Q: What does hybrid DFT (HSE06) give for zinc-blende gallium nitride (F-43m)?
A: The magnetic moment is 0.00 μB/atom.

Q: What does r2SCAN+rVV10 give for HgScInSnS6 (P2/c)?
A: The magnetic moment is 0.00 μB/atom.